First-principles data

r2SCAN+D4 run on GaAl4N5 in Imm2, no. 44 finished: hole eff. mass (directional harmonic avg.) = 0.892 m₀
HLE17 run on BaAs2P in C2/m, no. 12 finished: hole eff. mass (directional harmonic avg.) = 0.708 m₀
vdW-DF3-opt1 run on CaMgSbCl in R-3m finished: hole eff. mass (directional harmonic avg.) = 0.430 m₀
optB88-vdW run on CsRbLi2S2 in P4mm, no. 99 finished: hole eff. mass (directional harmonic avg.) = 1.152 m₀
SOGGA11 run on BaCaBiTaO6 in R3 (remark: doubtful) finished: hole eff. mass (directional harmonic avg.) = 0.890 m₀
r2SCAN run on HfTi2FeOs2Al6 in Imm2, no. 44 (remark: doubtful) finished: hole eff. mass (directional harmonic avg.) = 0.611 m₀
PBEsol run on Zn3Se2Te in P3m1, no. 156 finished: hole eff. mass (directional harmonic avg.) = 0.205 m₀, Hill shear modulus = 26.98 GPa, VRH Young's modulus = 70.29 GPa, stiffness matrix element C11 = 101.4 GPa, stiffness matrix element C12 = 40.65 GPa
SCAN+rVV10 run on Al3Ga2P3Se3 in Pmm2 finished: hole eff. mass (directional harmonic avg.) = 0.782 m₀, Ga5P3Se3–Al5P3Se3 mixing energy (Pmm2 endmembers as reference) = -7.759 meV per atom
LDA run on CdSiF6 in R-3 finished: hole eff. mass (directional harmonic avg.) = 2.609 m₀
PBEsol run on GaSnO3 in P-31m, no. 162 finished: hole eff. mass (directional harmonic avg.) = 0.698 m₀, Hill shear modulus = 43.99 GPa, VRH Young's modulus = 116.4 GPa, stiffness matrix element C11 = 225.6 GPa, stiffness matrix element C12 = 88.19 GPa
r2SCAN+D3(BJ) run on LiAgCl2 in I-42d, no. 122 finished: hole eff. mass (directional harmonic avg.) = 3.478 m₀
r2SCAN+D3(BJ) run on ScGa2AlN4 in Pmm2, no. 25 (remark: doubtful) finished: hole eff. mass (directional harmonic avg.) = 1.356 m₀
LDA run on K2H2Se in C2/c, no. 15 (remark: doubtful) finished: hole eff. mass (directional harmonic avg.) = 2.514 m₀
PBEsol run on CsAgTe in P-6m2, no. 187 finished: hole eff. mass (directional harmonic avg.) = 0.237 m₀, Hill shear modulus = 14.57 GPa, VRH Young's modulus = 37.02 GPa, stiffness matrix element C11 = 66.07 GPa, stiffness matrix element C12 = 31.90 GPa
LDA run on BaTiWO6 in P312, no. 149 finished: hole eff. mass (directional harmonic avg.) = 1.068 m₀
WC run on KIrS2 in R-3m, no. 166 finished: hole eff. mass (directional harmonic avg.) = 0.865 m₀
BEEF-vdW run on GeBi4STe6 in P-3m1, no. 164 finished: hole eff. mass (directional harmonic avg.) = 0.316 m₀
PBEsol run on Mg3CdO4 in Imm2, no. 44 finished: hole eff. mass (directional harmonic avg.) = 1.987 m₀, Hill shear modulus = 45.48 GPa, VRH Young's modulus = 121.7 GPa, VRH Poisson's ratio = 0.337, longitudinal acoustic velocity (polycrystalline average) = 6.617 km s⁻¹
r2SCAN run on CuCoS2 in P21/m, no. 11 finished: hole eff. mass (directional harmonic avg.) = 1.052 m₀, highest phonon frequency at q = 0 for the cell used in the calculation = 440.5 cm⁻¹
r2SCAN run on BaN6 in Fddd (remark: doubtful) finished: hole eff. mass (directional harmonic avg.) = 4.304 m₀
r2SCAN+D3(BJ)-ATM run on LiCuIn2Te4 in I-42m, no. 121 finished: hole eff. mass (directional harmonic avg.) = 0.281 m₀
mBEEF run on Rb4Li4TeSe3 in I4mm (remark: doubtful) finished: hole eff. mass (directional harmonic avg.) = 1.050 m₀
rVV10 run on InSeI in C2/m, no. 12 (remark: doubtful: it relaxed to a cell whose proportions differ from the given one's by over 8%) finished: hole eff. mass (directional harmonic avg.) = 0.353 m₀, Hill shear modulus = 7.94 GPa, VRH Young's modulus = 20.96 GPa, VRH Poisson's ratio = 0.321
r2SCAN+D3(BJ) run on TiGe2O6 in P-31m, no. 162 finished: hole eff. mass (directional harmonic avg.) = 1.064 m₀